According to HSE12s, Zr2Te (zirconium telluride) [P-3m1] has a density of electronic states g(E) within roughly 0.2 eV on either side of the Fermi level of 0.360 states/eV per atom and a ⟨vF⟩ of 2.269 10⁵ m/s.

At the HSE06 level, barium aluminum niobate (Ba2AlNbO6) [Fm-3m] shows a VRH Poisson's ratio of 0.253, a polycrystalline longitudinal elastic wave velocity vl of 6.966 km/s, a polycrystalline shear wave velocity of 4.004 km/s and a Debye temperature from elastic constants of 569.6 K.